Simulation summary

r2SCAN+rVV10//rev-vdW-DF2 predicts that the reaction CCHCHCHCHC* → CCHCHCHCC* + H* on Ir(111) (remark: the same calculation in rev-vdW-DF2 missed its lab check) has an activation energy from the adsorbed reactant of 1.74 eV.
RPBE//rev-vdW-DF2 predicts that cyclo[CH(SiI₃)CHCHCHCH](ads) → cyclo[CH(SiI₂)CHCHCHCH](ads) + I(ads) over Si-terminated NbSi₂ (10-12) (remark: the surface itself rearranges; the barrier may be too low, as DFT didn't follow the whole path; the reactant is unbound in this method, so this means little) has an activation energy from the adsorbed reactant of 0.62 eV.